Crystal; Space group; lab value; Theory; ΔH_f [eV atom⁻¹]
Fe4Al2O9; #165; -; HSE06; -2.19
CoPd3S; #167; -; r2SCAN; -0.12
LaCuSiTe4; #9; -; r²SCAN+rVV10; -0.71
Sr3SnOS4; #62; -; r2SCAN; -1.91
V4MnFe3; P-4m2; -; r2SCAN; 0.00
BaCoGaN2; R-3m; -; r2SCAN; -0.30
WBeB; #63; -; r2SCAN; -0.12
BiAuO(SO4); #14; -; r²SCAN+rVV10; -1.15
FeO2; #12; -; r2SCAN; -1.26
BAsO3Se; #4; -; r²SCAN+rVV10; -1.59
DyAl2PBr6; P2/c; -; r²SCAN+rVV10; -1.40
CaCu4O3; #51; -; r2SCAN; -1.11
ScFeSi; #189; -; r2SCAN; -0.59
RuTaO5; P21/c; -; r²SCAN+rVV10; -2.09
PO2; #11; -; r²SCAN+rVV10; -1.94
Au3IrOF4; #67; -; r²SCAN+rVV10; -0.89
NiB3; #69; -; r2SCAN; 0.10
Mn2CrSbS6; #8; -; r²SCAN+rVV10; -0.77
MgW2O6; #31; -; r²SCAN+U; -2.27
NiFe2Se3; Cmme; -; r²SCAN+rVV10; -0.35
RuB3; #187; -; r2SCAN; -0.19
ZnGa2As2; P3m1; -; r²SCAN+rVV10; -0.20
MnFe4SiB2; #140; -; r2SCAN; -0.28
NaCdBi; Pnma; -; r2SCAN; -0.34
Y2MgC2; #139; -; r2SCAN; -0.20
Ti2SnO4; Cmmm; -; r²SCAN+U+rVV10; -2.79
FeCo2Pd3; #65; -; r2SCAN; -0.03
AgNbS2; P63/mmc; -; r²SCAN+rVV10; -0.95
Na3Co(CO3)2Cl; #203; -; r²SCAN+U; -1.81
ScIrH3; #63; -; r2SCAN; -0.65
Ba3RhNb4O15; #127; -; r2SCAN; -2.83
SiO2; #87; SiO2 (crII): formation enthalpy = -910.7 kJ/mol (298.15 K); r2SCAN; -2.81